First-principles data

Task: estimate the r²SCAN result for a neutral nitrogen vacancy (VN) (site 1 of 2) in Zr3W3N4 (C2) (30 atoms/cell).
Answer: average outward relaxation of the first-neighbor shell around the defect -0.008 Å and maximum change in position of a host atom 0.169 Å

Task: estimate the HSE result for the (001) surface of WPd4 (I4/m) (3.8 Å film).
Answer: calculated energy band gap 0.00 eV

Task: estimate the HSE result for an indium-on-aluminum substitution (InAl) (6-fold site) in Bi2Al4O9 (Pbam) (1/8 substitution).
Answer: calculated max. energy gap near EF 4.325 eV and calculated occupied-unoccupied gap 4.325 eV

Q: What does HSE give for a (110) film of TiTaMn (about 11 Å thick, with Hf for the outermost Mn)?
A: The work function φ is 4.27 eV.

Q: What does r2SCAN+D3(BJ) give for a neutral copper vacancy (VCu) in CsCuBr3 (cesium tribromocuprate(II)) (C2221) (40 atoms/cell)?
A: The max. atomic spin moment ms is 0.498 μB.

Q: What does GGA-PBEsol give for BaSrCaAg3O6 (Cm) (remark: doubtful: the cell and its end members may not have kept one structure)?
A: The mixing enthalpy with respect to C2/m BaSr2Ag3O6 and C2/m BaCa2Ag3O6 is 0.643 meV per atom.

Q: What does DFT-LDA give for an arsenic-on-germanium substitution (AsGe) (next to 2 Ge, 3 Si, 3 Ti and 2 Zr) in ZrTi3Ge3Si5 (P2) (1/9 substitution)?
A: The density of states within about 0.4 eV of the Fermi energy is 0.361 states/eV per atom.

Task: estimate the MACE-MPA-0 (machine-learned potential) result for AgAl3 (Pmmn).
Answer: volume per atom 16.6 Å³ per atom